formula & method & remark & site-to-site jump frequency per path along the easiest direction at 25 °C [s⁻¹] & site-to-site jump frequency per path along the easiest direction at 100 °C [s⁻¹] & site-to-site jump frequency per path along the easiest direction at 250 °C [s⁻¹] & site-to-site jump frequency per path along the easiest direction at 400 °C [s⁻¹] \\
\hline
single adatom of Ru on Cu(100) with one quarter of its top-layer sites taken by Ag & transition-state theory on PBEsol with r2SCAN+rVV10's prefactor & not checked against measurements; the adatom is metastable, as it's lower once it enters or rearranges the surface; the added element's arrangement is assumed & 0.17 & 84 & 99000 & 5e+06 \\